Simulation summary

Calculations on a (11$\bar{2}$0) slab of InBaGe in No. 156 (6.8 Å thick film) with r²SCAN yield a work function of 3.2 eV.
Calculations on a (110) slab of In$_{2}$AuPd in No. 225 (9.4 Å thick film) with r2SCAN+rVV10 yield a work function of 4.5 eV.
With MS-PBEl, we obtain for a (100) slab of SnRhSr in No. 129 (6.7 Å thick film) a work function of 2.7 eV.
Calculations on the (11-20) surface of WCo in R-3m (8.0 Å film) with GGA-PBEsol yield a work function of 4.3 eV.
With rVV10, we obtain for a sheet of ZrSeTe in P63mc (5 layers) a work function of 5.0 eV.
With HSE03, we obtain for the (10-10) surface of IrNi5 in P-62m (15.0 Å film) (remark: doubtful) a work function of 4.2 eV.
With rev-vdW-DF2, we obtain for the (100) surface of TaIr2Cu in I4/mmm (5.9 Å film) a work function of 5.1 eV.
Calculations on a slab model of the (100) surface of Ni$_{4}$Ir (~8 Å slab cut parallel to {310} of the cubic parent structure, with Cu occupying the outermost Ni sites) with GGA-PBEsol yield a work function of 4.9 eV.
With MS1, we obtain for the (100) surface of Sc2Pd2Sn in P4/mbm (11.2 Å film) a work function of 3.3 eV.
With optB88-vdW, we obtain for a (110) slab of Bi$_{2}$In$_{3}$Sr$_{2}$ in No. 12 (14.2 Å thick film) a work function of 3.0 eV.
With MS-B86bl, we obtain for a (100) film of SrAu5Zn (about 11 Å thick, with Pt for the outermost Au) a work function of 4.6 eV.
Calculations on a (100) slab of PtRh$_{2}$Ru in No. 119 (5.7 Å thick film) with TM yield a work function of 5.1 eV.
Calculations on the (110) surface of AuAg5 in P4/mmm (6.1 Å film) with r2SCAN+SOC yield a work function of 4.4 eV.
With r2SCAN+SOC, we obtain for a (100) slab of GaIr$_{2}$YSi in No. 129 (6.1 Å thick film) a work function of 4.3 eV.
Calculations on a (010) slab of ZnFe$_{5}$ in No. 65 (17.8 Å thick film) with r²SCAN yield a work function of 4.8 eV.
Calculations on a slab model of the (10$\bar{1}$1) surface of Al$_{2}$Ni$_{2}$Co (~9 Å thick, indexed on the ordered crystal's axes) with r²SCAN (remark: doubtful) yield a work function of 4.3 eV.